Simulation summary

According to r2SCAN meta-GGA, an Y substitutional on Hf in Hf2Cr3Si [P63/mmc, hexagonal] (8.33% Y-doped) has an electronic DOS in a window of about ±0.4 eV centered on the Fermi energy of 0.904 states/eV per atom.
According to TM, a Zn substitutional on Cu in TiCoCuAl [F-43m, cubic] (1/8 substitution) has an electronic DOS in a window of about ±0.4 eV centered on the Fermi energy of 0.726 states/eV per atom.
According to vdW-DF-cx, Hf2ZrCo4Si4 [Immm, orthorhombic] has an electronic DOS in a window of about ±0.4 eV centered on the Fermi energy of 0.674 states/eV per atom.
At the r2SCAN meta-GGA level, TaNbV2O6 [R3, rhombohedral] shows an electronic DOS in a window of about ±0.4 eV centered on the Fermi energy of 0.279 states/eV per atom, a degree of spin polarisation around EF of -48.65 % and a maximum site-projected spin moment of 2.040 μ_B.
At the HISS level, a Ni substitutional on Pt (next to 10 Pt and 2 Sc) in ScPt7 [Fm-3m, cubic] (1/28 substitution) shows an electronic DOS in a window of about ±0.4 eV centered on the Fermi energy of 0.661 states/eV per atom.
According to DFT (PBEsol), YIrSi [Pnma, orthorhombic] has an electronic DOS in a window of about ±0.4 eV centered on the Fermi energy of 0.436 states/eV per atom.
At the r2SCAN meta-GGA level, Ga substituting for Zn in Y2Co2Zn [P4/mbm] (1 in 6) shows an electronic DOS in a window of about ±0.4 eV centered on the Fermi energy of 0.801 states/eV per atom, a degree of spin polarisation around EF of -32.68 %, a total spin magnetic moment of the cell of 12.45 μ_B and a maximum site-projected spin moment of 1.509 μ_B.
At the MS-B86bl level, a Ta substitutional on Hf in Mg2Hf2Pt3 [R-3m, rhombohedral] (1/8 substitution) shows an electronic DOS in a window of about ±0.4 eV centered on the Fermi energy of 0.479 states/eV per atom.
At the HSE12 level, an Au substitutional on Ag in LuAgSn [P-62m, hexagonal] (11.1% Au-doped) shows an electronic DOS in a window of about ±0.4 eV centered on the Fermi energy of 0.107 states/eV per atom.
According to DFT (PBEsol), Hf4InC2Te [Amm2] has an electronic DOS in a window of about ±0.4 eV centered on the Fermi energy of 0.248 states/eV per atom.
At the optB88-vdW level, Ni substituting for Sn in IrSn2 [Fm-3m] (1 in 16) shows an electronic DOS in a window of about ±0.4 eV centered on the Fermi energy of 0.505 states/eV per atom.
At the r²SCAN+D3(BJ)-ATM+SOC level, Y8Te [P-62m, hexagonal] shows an electronic DOS in a window of about ±0.4 eV centered on the Fermi energy of 1.128 states/eV per atom.
At the r²SCAN+rVV10 level, Ni6Ga8Al [R-3, rhombohedral] shows an electronic DOS in a window of about ±0.4 eV centered on the Fermi energy of 0.262 states/eV per atom.
According to HSEsol, a neutral C interstitial in ZrCoZnIn [F-43m] (32-atom cell) has an electronic DOS in a window of about ±0.4 eV centered on the Fermi energy of 0.340 states/eV per atom, a degree of spin polarisation around EF of -19.79 %, a total spin magnetic moment of the cell of 9.821 μ_B and a maximum site-projected spin moment of 1.849 μ_B.
At the DFT-LDA level, A15 niobium-germanium [Pm-3n, cubic] shows an electronic DOS in a window of about ±0.4 eV centered on the Fermi energy of 1.103 states/eV per atom.
According to DFT (PBEsol), Sb substituting for Ta in ZrTi2TaN4 [P2/m] (1 in 4) has an electronic DOS in a window of about ±0.4 eV centered on the Fermi energy of 0.389 states/eV per atom.